Crystal & Space group & Theory & Result \\
\hline
Co3 Sc4 Zn1 & #123 & r2SCAN & reflectance at 450 nm 46 %; reflectance at 550 nm 43 %; reflectance at 633 nm 42 %; reflectance at 650 nm 43 % \\
Ir1 La1 O6 Sr1 & #163 & r2SCAN & net magnetization 0.22 μB per atom \\
C8H6N2O & #14 & r²SCAN+rVV10 & density of states effective mass for electrons 6.9 m0; effective conduction band density of states (300 K) 4.5e+20 per cm³; energy distance from the lowest conduction band to the next 0.00 eV; effective mass of a hole (m*_h) 17 m0; hole density-of-states effective mass 13 m0; effective density of states for holes at room temperature 1.2e+21 per cm³ \\
C16H12N2O2 & P-1 & r²SCAN+rVV10 & number of 2p electrons per carbon atom in filled states 2.7; occupied C 2p band centre relative to the VBM -5.19 eV; number of 1s electrons per hydrogen atom in filled states 0.7; occupied H 1s band centre relative to the VBM -6.16 eV; number of 2p electrons per oxygen atom in filled states 4.7; occupied O 2p band centre relative to the VBM -3.00 eV \\
Cr1 Cu3 S4 & #121 & r2SCAN & site-resolved magnetic moment (Cr) 1.87 Bohr magnetons; site-resolved magnetic moment (S) -0.11 Bohr magnetons \\
Ba1 Pt1 Sb1 & #194 & r²SCAN+rVV10 & interband ε_2 at 0.5 eV 1.7; interband ε_2 at 0.75 eV 4.1; interband ε_2 at 1 eV 9.4; interband ε_2 at 1.25 eV 25; interband ε_2 at 1.5 eV 17; interband ε_2 at 2 eV 6.3 \\
C20H36NiS8 & #2 & r²SCAN+rVV10 & electron effective mass along a 2.9 m0 \\
Cr3Se8 & R-3 & r2SCAN & net magnetization 0.73 μB per atom \\
IrCdTlH6 & P312 & r2SCAN & energy above the convex hull 0.0 meV atom⁻¹; cohesion energy 2.76 eV/atom; theoretical density 7.28 g cm⁻³; formation energy E_f calculated with spin–orbit coupling (SOC) -0.043 eV/atom \\
Ta3CoGa2C & Fd-3m & r2SCAN & mean Bader atomic volume of tantalum 14.0 Å3; mean Bader atomic volume of cobalt 13.7 Å3; mean Bader atomic volume of gallium 14.2 Å3; mean Bader atomic volume of carbon 10.9 Å3 \\
Ra4SbBr4 & C2/m & r²SCAN+rVV10 & interband ε_2 at 0.5 eV 2.5; interband ε_2 at 0.75 eV 2.3; interband ε_2 at 1 eV 1.8; interband ε_2 at 1.25 eV 2.2; interband ε_2 at 1.5 eV 1.3; interband ε_2 at 2 eV 0.98 \\
Pd2PtAu & P4/mmm & r2SCAN & site-resolved magnetic moment (Pd) 0.29 Bohr magnetons; site-resolved magnetic moment (Pt) 0.39 Bohr magnetons \\